MgSnP$_{2}$ (I-42d)
functional: DFT (r2SCAN)
ρ$_{calc}$: 3.40 g/cm^3
formation energy ΔE$_{cp}$ relative to the most competing phases: -10 meV per atom
atomization energy per atom: 3.35 eV per atom

cubic LaS (100)/tetragonal Cu$_{2}$WS$_{4}$ (001), lattice match 2
functional: r2SCAN+rVV10 with HSE06 band edges
remark: this method failed a lab check: a barrier's change between two metals on one substrate
n-type Schottky barrier: 0.369 eV
p-type Schottky barrier: 1.93 eV